Calculated properties

gas-phase dissociation SbH2(SiMe3) → SbH2 + SiMe3 | B2GP-PLYP-D3(BJ)//ωB97X-D3(BJ) (remark: not checked against measurements) | bond strength (BDE, 0 K) 2.62 eV
gas-phase dissociation InEt → In + C2H5 | CCSD(T)//ωB97X-D3(BJ) (remark: not checked against measurements) | bond strength (BDE, 0 K) 1.96 eV
gas-phase dissociation GaMe2(dmae) → GaMe2 + dmae, dmae: 2-dimethylaminoethoxo | r2SCAN-D4//ωB97X-D3(BJ) (remark: not checked against measurements) | bond strength (BDE, 0 K) 4.33 eV
gas-phase dissociation Nb(NtBu)H → Nb(NtBu) + H | PBE0-D3(BJ)//ωB97X-D3(BJ) (remark: not checked against measurements) | bond strength (BDE, 0 K) 2.68 eV
the gas-phase dissociation YFCl2 → YCl2 + F | B2GP-PLYP-D3(BJ)//ωB97X-D3(BJ) (remark: not checked against measurements) | bond strength (BDE, 0 K) 6.70 eV
the gas-phase dissociation IrF3(OH) → IrF3 + OH | ωB97M-V//ωB97X-D3(BJ) (remark: not checked against measurements) | bond strength (BDE, 0 K) 3.13 eV
LaH2(NH2)(g) dissociating to LaH2(g) and NH2(g) | ωB97M-V//ωB97X-D3(BJ) (remark: not checked against measurements) | bond strength (BDE, 0 K) 4.27 eV
reaction AsO2F(g) → AsOF(g) + O(g) | CCSD(T)//ωB97X-D3(BJ) (remark: not checked against measurements) | bond strength (BDE, 0 K) 2.74 eV
gas-phase dissociation Si(iPr)3 → Si(iPr)2 + iPr | PBE0-D3(BJ)//ωB97X-D3(BJ) (remark: not checked against measurements) | bond strength (BDE, 0 K) 2.40 eV
gas-phase dissociation thd → (CH3)3CC(O)CHCO + tBu, parent molecule: the neutral radical of the 2,2,6,6-tetramethyl-3,5-heptanedionato ligand | r2SCAN-D4//ωB97X-D3(BJ) (remark: not checked against measurements) | bond strength (BDE, 0 K) 0.70 eV
reaction SiCl3(NCO)(g) → SiCl2(NCO)(g) + Cl(g) | B2GP-PLYP-D3(BJ)//ωB97X-D3(BJ) (remark: not checked against measurements) | bond strength (BDE, 0 K) 4.68 eV
gas-phase dissociation TiF2(NMe2) → TiF2 + NMe2 | PBE0-D3(BJ)//ωB97X-D3(BJ) (remark: not checked against measurements) | bond strength (BDE, 0 K) 3.58 eV
reaction MoClI(g) → MoI(g) + Cl(g) | CCSD(T)//ωB97X-D3(BJ) (remark: not checked against measurements) | bond strength (BDE, 0 K) 3.82 eV
the gas-phase dissociation Ru(C2Me2)(CO)3 → Ru(C2Me2)(CO)2 + CO, C2Me2: 2-butyne | B2GP-PLYP-D3(BJ)//ωB97X-D3(BJ) (remark: not checked against measurements) | bond strength (BDE, 0 K) 1.56 eV
the gas-phase dissociation MoCl4(OEt) → MoCl4 + OEt | ωB97M-V//ωB97X-D3(BJ) (remark: not checked against measurements; a structure keeps a stray imaginary mode) | bond strength (BDE, 0 K) 2.16 eV
gas-phase dissociation Ga(dmae) → Ga + dmae, dmae: 2-dimethylaminoethoxo | ωB97M-V//ωB97X-D3(BJ) (remark: not checked against measurements) | bond strength (BDE, 0 K) 4.39 eV
gas-phase dissociation Ir(Me-amd)(cod) → Ir(Me-amd) + cod, Me-amd: N,N'-dimethylacetamidinato, cod: 1,5-cyclooctadiene | r2SCAN-D4//ωB97X-D3(BJ) (remark: not checked against measurements) | bond strength (BDE, 0 K) 5.20 eV
Sb(CF3)3(g) dissociating to Sb(CF3)2(g) and CF3(g) | PBE0-D3(BJ)//ωB97X-D3(BJ) (remark: not checked against measurements) | bond strength (BDE, 0 K) 2.19 eV
gas-phase dissociation Zr(NMe2) → Zr + NMe2 | PBE0-D3(BJ)//ωB97X-D3(BJ) (remark: not checked against measurements; a ground state's spin is unsure; an atom's spin-orbit lowering may be too small) | bond strength (BDE, 0 K) 3.51 eV
the gas-phase dissociation InMe(acac) → InMe + acac, acac: acetylacetonato | r2SCAN-D4//ωB97X-D3(BJ) (remark: not checked against measurements) | bond strength (BDE, 0 K) 2.55 eV
gas-phase dissociation tBu-dad → (CH3)3CNCHCHN + tBu, parent molecule: 1,4-di-tert-butyl-1,4-diazabutadiene | ωB97M-V//ωB97X-D3(BJ) (remark: not checked against measurements) | bond strength (BDE, 0 K) 3.17 eV
the gas-phase dissociation CrO2I2 → CrOI2 + O | PBE0-D3(BJ)//ωB97X-D3(BJ) (remark: not checked against measurements; the double hybrid and the other functionals disagree) | bond strength (BDE, 0 K) 3.73 eV
gas-phase dissociation Zr(OMe)3 → Zr(OMe)2 + OCH3 | ωB97M-V//ωB97X-D3(BJ) (remark: not checked against measurements; a ground state's spin is unsure; spin-contaminated) | bond strength (BDE, 0 K) 5.08 eV
gas-phase dissociation Hf(NMe2)3(NEtMe) → Hf(NMe2)2(NEtMe) + NMe2 | ωB97M-V//ωB97X-D3(BJ) (remark: not checked against measurements) | bond strength (BDE, 0 K) 4.19 eV
gas-phase dissociation SbH2(NHMe) → SbH2 + NHMe | B2GP-PLYP-D3(BJ)//ωB97X-D3(BJ) (remark: not checked against measurements) | bond strength (BDE, 0 K) 2.30 eV
InCl2(NH2)(g) dissociating to InCl2(g) and NH2(g) | ωB97M-V//ωB97X-D3(BJ) (remark: not checked against measurements) | bond strength (BDE, 0 K) 2.95 eV
the gas-phase dissociation SnMe3Ph → SnMe2Ph + CH3 | r2SCAN-D4//ωB97X-D3(BJ) (remark: not checked against measurements) | bond strength (BDE, 0 K) 2.65 eV
gas-phase dissociation Mo(NtBu)2Br2 → Mo(NtBu)2Br + Br | PBE0-D3(BJ)//ωB97X-D3(BJ) (remark: not checked against measurements) | bond strength (BDE, 0 K) 3.65 eV
gas-phase dissociation WOF4(OMe2) → WOF4 + Me2O | PBE0-D3(BJ)//ωB97X-D3(BJ) (remark: not checked against measurements) | bond strength (BDE, 0 K) 0.82 eV
reaction WOBr3(g) → WBr3(g) + O(g) | r2SCAN-D4//ωB97X-D3(BJ) (remark: not checked against measurements) | bond strength (BDE, 0 K) 7.29 eV
reaction CH2FCF3(g) → CH2FCF2(g) + F(g), parent molecule: 1,1,1,2-tetrafluoroethane | B2GP-PLYP-D3(BJ)//ωB97X-D3(BJ) (remark: not checked against measurements) | bond strength (BDE, 0 K) 5.26 eV
Ga(SH)3(g) dissociating to Ga(SH)2(g) and SH(g) | B2GP-PLYP-D3(BJ)//ωB97X-D3(BJ) (remark: not checked against measurements) | bond strength (BDE, 0 K) 3.44 eV